According to LDA, wurtzite CdSe (space group P6₃mc) (remark: without LO-TO splitting) has a highest zone-center phonon frequency of 197 cm-1.

At the PBEsol level, Ba2Zn2SiGe (space group P-6m2) (on the lattice of Ba2Zn2SiSn) shows a lowest optical phonon at the zone centre (negative if imaginary) of 59.45 cm⁻¹.

According to r2SCAN+D4, tetragonal Bi₂Sr₂RbK (space group P4mm) has a volume of 46.6 Å³/atom.

At the PBEsol level, tetragonal Mn₄CP (space group I422) shows a lowest optical phonon at the zone centre (negative if imaginary) of 106.1 cm⁻¹.

At the WC level, tetragonal In₂CuAgAu₂ (space group P-4m2) shows a calculated band gap of 0.00 eV.

According to PET-OMAD-S (machine-learned potential), tetragonal AlInMgS₄ (space group I-4) has a formation energy of -1.01 eV/atom.

According to HSE06, tetragonal AlCd₂AgS₄ (space group I-42m) has a calculated smallest direct gap of 2.515 eV.

According to MACE-MPA-0 (machine-learned potential), hexagonal RuW₅N₆ (space group P-6m2) has a formation energy of -0.15 eV/atom.

According to HSE06, HgZn4SeTe4 (space group R3m) has a calculated smallest direct gap of 0.813 eV.

At the HSE06 level, hexagonal InPd₂Au₃ (space group P-6m2) shows a density of states within about 0.2 eV of the Fermi level of 0.269 states/eV per atom.

According to DD-RSH-CAM, orthorhombic Sc₂SiO₅ (space group Cmc2₁) has a calculated smallest direct gap of 7.932 eV.

According to PET-OMAD-S (machine-learned potential), RbCdP (space group P-6m2) has a lowest optical phonon at the zone centre (negative if imaginary) of 68.89 cm⁻¹.